rev-vdW-DF2 run on the reaction Ir(EtCp)(cod)* → Ir(cod)* + (EtCp)* on Ir(111), cod: 1,5-cyclooctadiene (remark: the saddle is mainly another motion than the bond's breaking) finished: transition-state Ir–C bond length for the bond being broken = 2.20 Å, absolute value of the transition-state imaginary frequency, frozen slab = 42 cm⁻¹, net Bader charge on the adsorbate in the activated complex = 0.39 e, zero-point energy contribution to the forward activation barrier = -0.12 eV
rev-vdW-DF2 run on the reaction Ir(CH2CHCH2)(CO)* → Ir(CO)* + CH2CHCH2* on Si-terminated IrSi(011) (axes b < a < c) finished: transition-state Ir–C bond length for the bond being broken = 3.05 Å, absolute value of the transition-state imaginary frequency, frozen slab = 56 cm⁻¹, net Bader charge on the adsorbate in the activated complex = -1.09 e, zero-point energy contribution to the forward activation barrier = -0.01 eV
rev-vdW-DF2 run on splitting of IrCl(CO)2* into IrCl(CO)* + CO* on the mixed aluminum/iridium-terminated IrAl(110) surface (remark: the barrier may be too low, as DFT didn't follow the whole path) finished: transition-state Ir–C bond length for the bond being broken = 2.59 Å, absolute value of the transition-state imaginary frequency, frozen slab = 85 cm⁻¹, net Bader charge on the adsorbate in the activated complex = -1.14 e, zero-point energy contribution to the forward activation barrier = -0.01 eV